A Zn atom (bonded to 4 O at 1.90 to 2.03 Å) (the 4th highest in coupling of 4 such) in a-InZnO (In:Zn = 1:3) (defect-free, melt-quenched sample 5) was studied in HSE06 on r²SCAN geometries (remark: such values missed their lab check; a learned potential made the glass), where its ⁶⁷Zn quadrupolar coupling constant C_Q equals -24.2 MHz.

Within LAK on r²SCAN geometries, a Zn atom (with a share of the trapped electrons; neighbours O at 1.90, 1.94 and 1.99 Å; nearest metal In at 2.54 Å; 2.31 Å from the defect) at interstitial H (charge -1; as a hydroxyl; nearest metals Zn at 2.3 Å, Zn at 2.5 Å, In at 2.6 Å, In at 2.6 Å and In at 2.8 Å) in a-InZnO (In:Zn = 1:2) (remark: such values missed their lab check; a learned potential made the glass; it may ionize in a larger cell; metals trap two of the electrons, and in HSE06 such forms are almost never as stable as charge +1; includes a lasting rearrangement of the glass) is found to have a ⁶⁷Zn quadrupolar coupling constant C_Q of -13.0 MHz and an EFG asymmetry parameter η of 0.59.

Within r2SCAN meta-GGA, a Zn atom (bonded to 4 O; 3.65 Å from the defect) at an O vacancy holding two H (charge 0; as two H on metals; the missing O was bonded to 1 Ga and 3 Zn; nearest metals Ga at 1.8 Å, Zn at 2.0 Å, Zn at 2.7 Å, Zn at 2.8 Å and Zn at 3.1 Å) in a-GaZnO (Ga:Zn = 1:5) (remark: such values missed their lab check; a learned potential made the glass; the sign means little, as η is near 1) is found to have a ⁶⁷Zn quadrupolar coupling constant C_Q of 16.8 MHz and an EFG asymmetry parameter η of 0.95.

Within LAK on r²SCAN geometries, a Zn atom (bonded to 4 O; 3.57 Å from the defect) at an O vacancy (charge +2; the missing O was bonded to 2 In and 2 Zn; nearest metals Zn at 2.1 Å, In at 2.3 Å, In at 2.3 Å, Zn at 2.4 Å and Zn at 3.5 Å) in a-InGaZnO (In:Ga:Zn = 2:1:3) (remark: such values missed their lab check; a learned potential made the glass) is found to have a ⁶⁷Zn quadrupolar coupling constant C_Q of 11.0 MHz.

Within r2SCAN meta-GGA, a Zn atom (bonded to 4 O at 1.91 to 2.09 Å) in amorphous Ga-Zn oxide (Ga:Zn = 1:1) (defect-free, quenched sample 5) (remark: such values missed their lab check; a learned potential made the glass) is found to have a ⁶⁷Zn quadrupolar coupling constant C_Q of 22.7 MHz and an EFG asymmetry parameter η of 0.34.

Within HSE06 on r²SCAN geometries, a Zn atom (bonded to 4 O; 3.56 Å from the defect) at interstitial H (charge -1; as a hydroxyl; nearest metals Zn at 2.4 Å, Zn at 2.4 Å, Zn at 2.6 Å, Zn at 2.8 Å and In at 2.9 Å) in a-InZnO (In:Zn = 1:5) (remark: such values missed their lab check; a learned potential made the glass; it may ionize in a larger cell; metals trap two of the electrons, and in HSE06 such forms are almost never as stable as charge +1) is found to have a ⁶⁷Zn quadrupolar coupling constant C_Q of 19.3 MHz.

Within r2SCAN meta-GGA, a Zn atom (bonded to 4 O; to 5 O without the defect; 3.29 Å from the defect) at an O vacancy (charge +2; the missing O was bonded to 1 Ga and 3 Zn; nearest metals Zn at 2.1 Å, Zn at 2.3 Å, Zn at 2.5 Å, Ga at 3.1 Å and Zn at 3.3 Å) in amorphous Ga-Zn oxide (Ga:Zn = 1:2) (remark: such values missed their lab check; a learned potential made the glass; includes a lasting rearrangement of the glass) is found to have a ⁶⁷Zn quadrupolar coupling constant C_Q of 33.6 MHz and an EFG asymmetry parameter η of 0.53.

A Zn atom (bonded to 4 O at 1.94 to 2.08 Å) (the lower in coupling of 2 such) in amorphous In-Ga-Zn oxide (In:Ga:Zn = 1:2:1) (defect-free, quenched sample 7) was studied in HSE06 on r²SCAN geometries (remark: such values missed their lab check; a learned potential made the glass), where its ⁶⁷Zn quadrupolar coupling constant C_Q equals 15.3 MHz.

A Zn atom (bonded to 4 O; 3.85 Å from the defect) at an O vacancy with one H 3.5 Å away (charge -1; as H on metal; the missing O was bonded to 1 In, 1 Ga and 1 Zn; the metals nearest to the vacant site are Zn at 1.7 Å, In at 1.9 Å, In at 2.4 Å, Zn at 3.3 Å and In at 3.4 Å) in a-InGaZnO (In:Ga:Zn = 2:1:2) was studied in HSE06 on r²SCAN geometries (remark: such values missed their lab check; a learned potential made the glass; it may ionize in a larger cell; metals trap two of the electrons, and in HSE06 such forms are almost never as stable as charge +1), where its ⁶⁷Zn quadrupolar coupling constant C_Q equals -17.9 MHz.

Within LAK on r²SCAN geometries, a Zn atom (bonded to 4 O; 3.15 Å from the defect) at an O vacancy holding one H (charge -1; as H on metal; the missing O was bonded to 4 In; nearest metals In at 1.7 Å, In at 1.8 Å, In at 2.2 Å, In at 2.4 Å and Zn at 3.2 Å) in a-InGaZnO (In:Ga:Zn = 5:1:3) (remark: such values missed their lab check; a learned potential made the glass; it may ionize in a larger cell; metals trap two of the electrons, and in HSE06 such forms are almost never as stable as charge +1) is found to have a ⁶⁷Zn quadrupolar coupling constant C_Q of 16.0 MHz.

A Zn atom (bonded to 4 O; 3.05 Å from the defect) at an O vacancy holding one H (charge +1; as H on metal; the missing O was bonded to 2 In and 2 Zn; nearest metals Zn at 1.9 Å, In at 2.1 Å, In at 2.2 Å, Zn at 2.3 Å and Zn at 3.0 Å) in a-InZnO (In:Zn = 1:1) was studied in LAK on r²SCAN geometries (remark: such values missed their lab check; a learned potential made the glass), where its ⁶⁷Zn quadrupolar coupling constant C_Q equals 28.4 MHz.

Within HSE06 on r²SCAN geometries, a Zn atom (bonded to 5 O at 1.92 to 2.26 Å) in a-GaZnO (Ga:Zn = 2:1) (defect-free, melt-quenched sample 6) (remark: such values missed their lab check; a learned potential made the glass) is found to have a ⁶⁷Zn quadrupolar coupling constant C_Q of -23.6 MHz.

Within r2SCAN meta-GGA, a Zn atom (bonded to 4 O; to 5 O without the defect; 3.68 Å from the defect) at an O vacancy with one H 3.7 Å away (charge -1; as H on metal; the missing O was bonded to 1 Ga and 3 Zn; the metals nearest to the vacant site are Ga at 1.3 Å, Ga at 1.7 Å, Zn at 2.3 Å, Zn at 3.3 Å and Zn at 3.4 Å) in a-InGaZnO (In:Ga:Zn = 1:3:6) (remark: such values missed their lab check; a learned potential made the glass; metals trap two of the electrons, and in HSE06 such forms are almost never as stable as charge +1) is found to have a ⁶⁷Zn quadrupolar coupling constant C_Q of 43.3 MHz and an EFG asymmetry parameter η of 0.37.

A Zn atom (neighbours O at 1.95, 1.99 and 2.03 Å; H at 1.65 Å; nearest metal Ga at 2.74 Å; 1.65 Å from the defect) at an O vacancy with one H 2.1 Å away (charge -1; as H on metal; the missing O was bonded to 2 Ga and 1 Zn; the metals nearest to the vacant site are Ga at 1.4 Å, Ga at 1.4 Å, Zn at 1.9 Å, Ga at 3.8 Å and In at 3.8 Å) in amorphous InGaZnO4 of low density (5.24 g/cm³) was studied in HSE06 on r²SCAN geometries (remark: such values missed their lab check; a learned potential made the glass; metals trap two of the electrons, and in HSE06 such forms are almost never as stable as charge +1), where its ⁶⁷Zn quadrupolar coupling constant C_Q equals 16.6 MHz and its EFG asymmetry parameter η equals 0.83.

Within r2SCAN meta-GGA, a Zn atom (bonded to 5 O at 1.96 to 2.33 Å) in a-InZnO (In:Zn = 2:1) (defect-free, melt-quenched sample 8) (remark: such values missed their lab check; a learned potential made the glass) is found to have a ⁶⁷Zn quadrupolar coupling constant C_Q of -21.6 MHz and an EFG asymmetry parameter η of 0.67.